Calculated properties

r²SCAN gives monoclinic LiCs2F3 (No. 12) a mean Cs Bader volume of 34.0 Å³, a mean Li Bader volume of 2.9 Å³ and a mean F Bader volume of 17.6 Å³.